r²SCAN+rVV10 predicts that an M-phase (P21/c) Hf0.5Zr0.5O2 (-111) film with 8 layers of metal ions and vacuum on both sides (Hf and Zr in alternate planes, with 4 × (O replaced by 2 F) on each face per 44 Å² cell) (remark: the same calculation in HSE06 missed its lab check; the k-mesh can miss a band edge) has an ionisation energy (from the bulk band edge, face with the higher vacuum level) of 9.93 eV and an ionisation energy (from the bulk band edge, face with the lower vacuum level) of 9.61 eV.
r²SCAN+rVV10 predicts that a free-standing (111) film of 5 cation layers cut from cubic P-43m HfO2 (at +3% biaxial strain, bare, held to its symmetry) (remark: the same calculation in HSE06 missed its lab check; keeps its phase only while its symmetry is held; the k-mesh can miss a band edge) has an ionisation energy (from the bulk band edge, polarization's positive face) of 7.44 eV and an ionisation energy (from the bulk band edge, polarization's negative face) of 7.40 eV.
r²SCAN+rVV10 gives a free-standing (010) film of 12 cation layers cut from monoclinic (P21/c) ZrO2 (bare) (remark: not checked against measurements; the k-mesh can miss a band edge) an ionisation energy (mean of both faces) of 8.08 eV, an electron affinity (mean of both faces) of 4.17 eV and a computed band gap (counting any surface states) of 3.9 eV.
r²SCAN+rVV10 predicts that a freestanding (001)-oriented film of θ-phase Al2O3 (C2/m, 6 cation layers thick) (indexed on a 11.8 × 2.9 × 5.6 Å cell, 2×1 cell, with 2 HCl taken up on each face per 34 Å² cell) (remark: not checked against measurements; sensitive to the arrangement of H; the k-mesh can miss a band edge) has an ionisation energy (mean of both faces) of 6.13 eV, an electron affinity (mean of both faces) of 2.51 eV and a computed band gap (counting any surface states) of 3.6 eV.
r²SCAN+rVV10 predicts that a free-standing (110) film of 3 cation layers cut from rutile (P42/mnm) GeO2 (bare) (remark: not checked against measurements; the k-mesh can miss a band edge) has an ionisation energy (mean of both faces) of 8.01 eV, an electron affinity (mean of both faces) of 6.02 eV and a computed band gap (counting any surface states) of 2.0 eV.
r²SCAN+rVV10 predicts that a (10-10) slab in vacuum with 6 cation layers cleaved from bulk wurtzite GaN (space group P6_3mc) (2×1 cell, with 3 H2O taken up on each face per 33 Å² cell) (remark: not checked against measurements; some molecules are loosely bound and turn easily; sensitive to the arrangement of H; the k-mesh can miss a band edge) has an ionisation energy (mean of both faces) of 6.41 eV, an electron affinity (mean of both faces) of 3.82 eV and a computed band gap (counting any surface states) of 2.6 eV.
one-shot HSE06 on r²SCAN+rVV10 orbitals and geometries predicts that a free-standing (11-20) film of 11 cation layers cut from wurtzite (P63mc) ZnO (bare) (remark: this method missed its lab check; the k-mesh can miss a band edge) has an ionisation energy (from the bulk band edge, mean of both faces) of 7.32 eV.
one-shot HSE06 on r²SCAN+rVV10 orbitals and geometries predicts that a free-standing (001)-oriented anatase TiO2 film (I41/amd, 6 cation layers thick) (2×2 cell, with 3 HF taken up on each face per 57 Å² cell) (remark: not checked against measurements; sensitive to the arrangement of H; the k-mesh can miss a band edge) has an ionisation energy (mean of both faces) of 8.50 eV.
r²SCAN+rVV10 gives free-standing SnO2 in the rutile structure (P42/mnm, (110) slab, thickness = 4 cation layers) (at -2% biaxial strain, bare) (remark: not checked against measurements; the k-mesh can miss a band edge) an ionisation energy (mean of both faces) of 8.04 eV, an electron affinity (mean of both faces) of 6.39 eV and a computed band gap (counting any surface states) of 1.6 eV.
r²SCAN+rVV10 predicts that a free-standing (101) film of 6 cation layers cut from tetragonal (P42/nmc) ZrO2 (indexed on a 3.6 × 3.6 × 5.2 Å cell, bare, doped with 1 Sr for Zr and 1 O vacancy per 45 Å² cell, dopants in the outermost cation layer) (remark: not checked against measurements; the k-mesh can miss a band edge) has an ionisation energy (face near the dopants) of 6.23 eV, an ionisation energy (far face) of 7.02 eV, an electron affinity (face near the dopants) of 2.10 eV, an electron affinity (far face) of 2.89 eV and a computed band gap (counting any surface states) of 4.1 eV.
r²SCAN+rVV10 predicts that an M-phase (P21/c) HfO2 (-111) film with 6 layers of metal ions and vacuum on both sides (bare, doped with 2 Lu for Hf and 1 O vacancy per 44 Å² cell, dopants in the outermost cation layer) (remark: not checked against measurements; the k-mesh can miss a band edge; 4f levels left out) has an ionisation energy (face near the dopants) of 5.95 eV, an ionisation energy (far face) of 6.84 eV, an electron affinity (face near the dopants) of 1.89 eV, an electron affinity (far face) of 2.78 eV and a computed band gap (counting any surface states) of 4.1 eV.